{"compound": "metallic lead", "system": "(0001) film, ~15 Å thick, outermost Pb replaced by Sn", "method": "DFT-PBE", "work function [eV]": 3.98}
{"compound": "Co3Pd", "space_group": "Imm2, #44", "system": "(100) surface plane, 7.7 Å thick film", "method": "DFT-r2SCAN", "work function [eV]": 4.36}
{"compound": "RhCo2", "space_group": "Immm", "system": "(010) surface, 7.2 Å film", "method": "DFT-PBE", "work function [eV]": 4.61}
{"compound": "MoCo2B4", "space_group": "Immm, #71", "system": "(001) surface plane, 12.4 Å thick film", "method": "DFT-r2SCAN", "work function [eV]": 5.04}
{"compound": "ordered Zr0.5Ti0.5Si", "space_group": "Pmn21, #31", "system": "(100) surface plane, 7.4 Å thick film", "method": "PW91", "work function [eV]": 3.75}
{"compound": "FeNiB", "space_group": "Fmmm", "system": "(110) surface, 7.1 Å film", "method": "DFT-r2SCAN", "remark": "doubtful", "work function [eV]": 4.45}
{"compound": "tantalum monocarbide", "system": "(001) film, ~11 Å thick", "method": "DFT-r2SCAN", "work function [eV]": 3.55}
{"compound": "face-centered cubic titanium", "system": "(110) surface plane, 8.6 Å thick film", "experiment": "Ti (P63/mmc): work function = 4.1 eV (approximate value, photoelectric threshold)", "method": "DFT-r2SCAN", "work function [eV]": 3.27}
{"compound": "AuCuSn2", "space_group": "P-3m1, #164", "system": "(10-10) surface plane, 11.0 Å thick film", "method": "DFT-PBEsol", "work function [eV]": 4.41}
{"compound": "MgZrN2", "space_group": "R-3m, #166", "system": "(11-20) surface plane, 4.8 Å thick film", "method": "DFT-PBE", "work function [eV]": 3.50}
{"compound": "In2GaNSb2", "space_group": "I-4m2", "system": "(100) surface, 4.1 Å film", "method": "PBE+D3", "remark": "doubtful", "work function [eV]": 4.02}
{"compound": "HfWO4", "space_group": "P4/mmm", "system": "(101) surface, 8.6 Å film", "method": "DFT-PBE", "work function [eV]": 3.95}
{"compound": "PtPdSi2", "space_group": "Pmn21, #31", "system": "(100) surface plane, 3.5 Å thick film", "method": "DFT-PBE", "work function [eV]": 4.84}
{"compound": "NbW2", "space_group": "I4/mmm, #139", "system": "(100) surface plane, 4.8 Å thick film", "method": "DFT-PBE", "work function [eV]": 3.78}
{"compound": "ruthenium metal", "space_group": "Fm-3m, #225", "system": "(001) surface plane, 13.1 Å thick film", "experiment": "Ru (P63/mmc): work function = 5.52 eV ((001) face, macroscopic work function)", "method": "DFT (LDA)", "work function [eV]": 5.26}
{"compound": "ordered PbS0.5Se0.5", "space_group": "Pmmn, #59", "system": "(100) surface plane, 6.5 Å thick film", "method": "DFT-PBE", "work function [eV]": 4.34}
{"compound": "Sb3GaSe4Te2", "system": "neutral Sb on the Te site (site 2 of 2) in a sheet, 20-atom supercell", "method": "DFT-r2SCAN", "remark": "doubtful", "work function [eV]": 5.00}
{"compound": "antimony triselenide", "system": "As substituting for Se (site 2 of 3) in a sheet, x_As = 5.56%", "method": "DFT (LDA)", "work function [eV]": 5.05}
{"compound": "AuNiSb2", "space_group": "P-3m1", "system": "(11-20) surface, 6.3 Å film", "method": "optB88-vdW", "work function [eV]": 4.74}
{"compound": "ordered W0.5Mo0.5O3", "system": "Nb substituting for W in a sheet, 1 in every 4 substituted", "method": "DFT-PBE", "remark": "doubtful", "work function [eV]": 9.09}
{"compound": "sodium bismuthide", "space_group": "Fm-3m, #225", "system": "(110) surface plane, 16.1 Å thick film", "method": "DFT-PBEsol", "work function [eV]": 3.33}
{"compound": "orthorhombic PtSi", "space_group": "Pnma", "system": "(100) surface, 5.6 Å film", "experiment": "PtSi (Pnma): work function = 5.4 eV (approximate mid-value of reported values)", "method": "optB88-vdW", "work function [eV]": 5.35}
{"compound": "Na2La2Sb2O", "space_group": "Imm2, #44", "system": "(100) surface plane, 7.0 Å thick film", "method": "DFT-PBE", "work function [eV]": 3.15}
{"compound": "rutile-type tungsten dioxide", "system": "(100) surface plane, 12.5 Å thick film", "experiment": "WO2 (P21/c): work function = 4.95 eV", "method": "AM05", "work function [eV]": 5.79}